Calculated properties

SevenNet-0 (machine-learned potential) gives Sc$_{2}$YLaO$_{6}$ [Cm, no. 8] a mean atomic volume of 13.6 Å³ per atom.